First-principles data

When Cu on Zn's site next to Mg on Zn's site in wurtzite ZnO in P63mc (charge 0, spin 1/2, about C1 symmetry, nucleus: Zn with 4 O at 1.96 to 1.99 Å, 3.17 Å from the atom with the most spin) is calculated with PBEsol on HSE06 geometries (remark: the isotropic part lacks core polarization), the isotropic ⁶⁷Zn hyperfine coupling a is -2.81 MHz and the axial ⁶⁷Zn hyperfine coupling b (A∥ = a + 2b) is -0.39 MHz.

We ran DD-PBE0 on HSE06 geometries on Fe on Ga's site next to Zn on Ga's site in β-Ga2O3 in C2/m (charge -1, spin 5/2, on the Ga site with 4 O at a mean 1.84 Å and the Ga site with 6 O at a mean 2.00 Å, about C1 symmetry, nucleus: Zn with 4 O at 1.92 to 1.96 Å, part of the defect, 3.27 Å from the atom with the most spin) (remark: the isotropic part lacks core polarization) and found that its isotropic ⁶⁷Zn hyperfine coupling a is 0.88 MHz and its axial ⁶⁷Zn hyperfine coupling b (A∥ = a + 2b) is 0.25 MHz.